Computed values

α-quartz SiO₂, Mg_{Si}-Naᵢ, in its lowest form at each charge
functional: HSEsol
remark: depends on the cell's size; not checked against measurements
pressure coefficient of ε(0/-1) − E_V: -10 meV/GPa
pressure coefficient of E_C − ε(0/-1): 114 meV/GPa

the reaction CH3CH2I* → CH3CHI* + H* on Rh(111) precovered with 5.0 I per nm², 1.01 nm² cell
functional: rev-vdW-DF2
remark: this method missed its lab check on clean surfaces' barriers
barrier height from the adsorbed reactant to the transition state: 1.01 eV
reverse E_a relative to isolated adsorbed products: 0.73 eV
transition-state energy referenced to the vapour-phase reactant: 0.45 eV

thermal ALD cycle MoOCl₄ / purge / N₂H₄ / purge for Mo on Mo(111), doses: 10 Pa for 2 s then 100 Pa for 10 s, with 5 s purges
functional: a mean-field microkinetic model on rev-vdW-DF2 (worse than guessing on published processes)
remark: this model missed its lab check; saturation is unsure, as dense layers rebuild the surface; etching, with solid MoN favoured; that may be false, as this functional puts deposition too far uphill
net per-cycle Mo growth at 200 °C: -1.0 atoms/nm²

the gas-phase dissociation MnCp(CO)2(CNMe)⁻ → MnCp(CO)2⁻ + CNMe, CNMe: methyl isocyanide
functional: ωB97M-V//ωB97X-D3(BJ)
remark: not checked against measurements; the double hybrid and the other functionals disagree; the ion is at best metastable; a dipole-bound anion wouldn't show in this basis
reaction energy for dissociation at 0 K: 0.38 eV

rearranged form of amorphous InGaZnO4 with OH, recoil ejection of Zn from the surface, kick along the outward normal to the Zn atom, which has 4 Zn-O bonds to the surface and lies 1.66 Å below the highest atom, 1.16 nm² cell at 0 K
functional: HSE06 on r2SCAN geometries
remark: not checked against measurements; a learned potential made the glass
energy to remove a neutral Zn atom to infinity without relaxation: 8.38 eV

Ge, Ga_{Ge}-V_{Ge}, in its lowest form at each charge
functional: HSE06
remark: the spin is unsure
acceptor ionization energy (0/-): 0.14 eV
pressure coefficient of ε(0/-1) − E_V: -2 meV/GPa
pressure coefficient of E_C − ε(0/-1): 53 meV/GPa

wz-GaN:Mg,Ge with 8.33% Mg and 8.33% Ge as percentages of all cation sites, stress-free, one quasi-random Ga40Mg4Ge4N48 cell, uniform polarization reversal through the layered hexagonal structure
functional: r2SCAN
remark: not checked against measurements
ferroelectric switching barrier: 441.9 meV per formula unit
energy of the switched state relative to the initial state, with the dopant sites unchanged: 2.0 meV per formula unit
spontaneous polarization P_s (half the switched charge along c): 132.7 μC/cm²

bare β-Ga2O3(010), ordered monolayer of the alcohol C10H5F17O (R-OH → RO* + H*, R = 1H,1H,2H,2H-perfluorodecyl, H* on a surface anion)
functional: BEEF-vdW on rev-vdW-DF2 geometries
remark: this kind of calculation missed its lab check; at one density or more, includes a rearrangement of the surface
packing density with the lower energy per molecule (1.46 vs. 2.91): 1.46 molecules/nm²

MgF₂ (P4₂/mnm), rutile-type structure, in shear on (110) along [001], other stresses relaxed
functional: HSE06 on r2SCAN geometries
remark: the same calculation in r2SCAN missed its lab check
ideal shear strength τ_max (estimated at the strain where the r2SCAN stress peaks): 10.6 GPa

isolated system of one neutral rhenium atom and one neutral thallium atom, lowest electronic state found, relative to the separate atoms
functional: scalar-relativistic CCSD(T)
remark: not checked against measurements; lacks spin-orbit coupling, which matters here; less sure, as one determinant describes the pair poorly
interaction energy ΔE_int at 2.2 Å: 1.739 eV
interaction energy ΔE_int at 2.6 Å: -0.538 eV

4H-SiC (P63mc), Ga on Si's site next to a vacancy of Si, on the hexagonal site of Si and the quasi-cubic site of Si, net spin 3 μB at charge -2 and 2 μB at charge -3
functional: r2SCAN
remark: the spin is unsure; the pair isn't bound at some charges; this method missed its lab check
(2-/3-) defect level above the top of the valence band: 2.28 eV
(2-/3-) defect level below the bottom of the conduction band: 0.33 eV

an O vacancy near the interface of HfO2/SiO2 on Si(001) (model 2), 2.4 Å into the amorphous SiO2 from interface 3, the second interface of SiO2 with HfO2, at a site bonded to 2 Si
functional: HSE06
remark: one site in one model; one charge is only metastable; this method missed its lab check
trap energy E_T − E_V for the +2/0 transition, referenced to the Si valence band: -0.53 eV
CTL (+2/0) depth below the Si CBM: 1.65 eV
Fermi level above the amorphous HfO₂ VBM at which charge states +2 and 0 have equal formation energy: 2.22 eV
depth of the (+2/0) defect level below the conduction band edge of amorphous HfO₂: 3.34 eV
Fermi level above the amorphous SiO₂ VBM at which charge states +2 and 0 have equal formation energy: 3.11 eV
depth of the (+2/0) defect level below the conduction band edge of amorphous SiO₂: 4.36 eV

a bilayer of ZrSSe (Se-Zr-S from the bottom) on PtSe2 in AbC BaC stacking, sites lettered from the bottom, anions in capitals, strained to a common lattice
functional: r2SCAN+rVV10
remark: not checked against measurements
relative energy ΔE (reference: AbC AcB stacking): -16.36 meV per unit cell
vertical distance between the nearest atomic planes of adjacent layers: 3.086 Å
potential step (top vacuum minus bottom vacuum): 24.5 mV
in-plane rigid-layer mode frequency: 16.5 cm^-1
interlayer breathing mode of rigid layers: 31.0 cm^-1
2D electron density lost by the bottom layer to the top layer: 0.77 ×10¹² cm⁻²

otherwise H-saturated Si(110) surface, band of the symmetric Ga-C stretch of CH3 bonded to Ga (one mode per cell) at the reacting site after the step Ga(CH3)3(g) → Ga(CH3)2* + CH3* (at two bonded surface atoms (bare Si and bare Si)), 1.3 nm² cell
functional: r2SCAN+rVV10
remark: the product may have lower forms
⟨d⟩ of the stretching bonds: 1.969 Å
Cartesian interatomic force constant along the bond: 11.2 eV/Å²

amorphous indium-zinc oxide (1:1 In:Zn), Zn atom (bonded to 4 O; 3.99 Å from the defect) at interstitial H (charge -1; as H on metal; nearest metals Zn at 1.6 Å, Zn at 1.6 Å, In at 2.9 Å, In at 2.9 Å and In at 3.2 Å)
functional: HSE06 on r2SCAN geometries
remark: such values missed their lab check; a learned potential made the glass; usually not the lowest form at this charge; includes a lasting rearrangement of the glass
zinc-67 quadrupolar coupling C_Q: 25.1 MHz

W transport along the (101̄3)/[12̄10] symmetric tilt grain boundary in hexagonal close-packed Ru
functional: RPBE
remark: the same calculation in r2SCAN missed its lab check
vacancy-mediated migration barrier of substitutional W on Ru sites along [12̄10], as an W–vacancy pair: 1.21 eV
vacancy-mediated migration barrier of substitutional W on Ru sites along [303̄2̄], as an W–vacancy pair: 2.80 eV

monoclinic HfO2 (P21/c), Ba on Hf's site, charge -1, spin 1/2, about C1 symmetry, nucleus: Hf with 7 O at 2.02 to 2.32 Å, 2.12 Å from the atom with the most spin
functional: r2SCAN on HSE06 geometries
remark: this charge is never the stable one
atomic spin population (Voronoi partitioning): 0.002 electrons

hydroxylated wurtzite ZnO(0001) (5.6 bridging OH/nm²), surface Zn atom (bonded to 4 O; 1.3 Å below the adsorbate-free surface's top heavy atom; one of 4 alike) beside intact adsorbed SiF4, coverage 0.92 per nm²
functional: HSE06 ΔSCF on r2SCAN+rVV10 geometries
remark: its lab check passed, but had no case like this; the slab has an unscreened polarization field; the slab's own field lowers the top's lines by roughly 0.2 eV against the substrate's; its calibration, in a metal, may not carry over; a bond of the surface opens
E_B(Zn 2p3/2) (adsorbate-free surface E_vac = 0, calibrated to one experimental line): 1024.50 eV

a bilayer of PtSSe (Se-Pt-S from the bottom) on PtS2 sliding from AbC AcB to AbC BaC stacking, sites lettered from the bottom, anions in capitals, strained to a common lattice
functional: rev-vdW-DF2
remark: not checked against measurements
unit-cell parameter: 3.585 Å
change in the electrostatic potential jump, upper minus lower vacuum: -191.2 mV
switchable 2D sheet polarization (half the size of the change in dipole per area normal to the plane): 0.846 pC/m

Al(CH₃)F₂* → AlF₂* + CH₃* on Al-terminated Ni₂Al₃(101̄1)
functional: optB88-vdW//rev-vdW-DF2
remark: the same calculation in rev-vdW-DF2 missed its lab check
barrier height from the adsorbed reactant to the transition state: 0.92 eV
transition-state energy referenced to the vapour-phase reactant: -1.51 eV

layered hexagonal (held flat) AlN with Ca on 16.7% of the cation sites and Ti on 16.7% of the cation sites, clamped to the wurtzite phase's (0001) plane at 0% biaxial strain, one quasi-random Al32Ca8Ti8N48 cell
functional: LDA
remark: not checked against measurements
energy relative to the wurtzite film: 285.4 meV per formula unit

(001)-oriented polar orthorhombic Hf₀.₅Zr₀.₅O₂ (space group Pca2_1) between short-circuited titanium-terminated TiN(111) electrodes, 8 cation planes thick, ordered alloy, rock-salt TiN strained to fit the film, abrupt single-domain model, polarization counted from cubic fluorite, with Al in place of the metal of the electrode's first plane at its top interface, polarized toward the top interface
functional: TASK on r2SCAN+rVV10 geometries
remark: not checked against measurements; the film became distorted at an interface
out-of-plane E-field in the film (negative if depolarizing): -4.6 MV/cm

amorphous indium-gallium oxide (2:1 In:Ga), O atom (bonded to 2 In and 2 Ga; 3.94 Å from the defect) at interstitial H (charge +1; as a hydroxyl; nearest metals In at 2.3 Å, Ga at 2.4 Å, Ga at 2.7 Å, In at 3.0 Å and In at 3.2 Å)
functional: r2SCAN
remark: not checked against measurements; a learned potential made the glass; without the cell's charged background, about 0.2 eV higher per unit of positive charge; with the core hole its sign may differ
O 1s BE shift (initial state only) vs. mean O BE of the defect-free film: -0.01 eV
ΔE_B(O 1s, initial state) with respect to the same site in the defect-free cell: -0.02 eV

amorphous In-Ga-Zn oxide (In:Ga:Zn = 1:1:4), O atom (neighbours Ga at 1.91 Å (which has 4 O), Ga at 1.98 Å (4 O), Zn at 2.03 Å (4 O), In at 2.29 Å (5 O); 3.05 Å from the defect) at an O vacancy (charge +2; the missing O was bonded to 2 In and 2 Zn; nearest metals Zn at 2.2 Å, Zn at 2.2 Å, Ga at 2.7 Å, In at 2.8 Å and In at 2.9 Å)
functional: r2SCAN with half a core hole
remark: such values missed their lab check; a learned potential made the glass
oxygen K-edge absorption threshold shift ΔE relative to the same atom in the absence of the defect: 0.63 eV
O K-edge XAS centroid shift vs. the same atom in the defect-free structure: 0.30 eV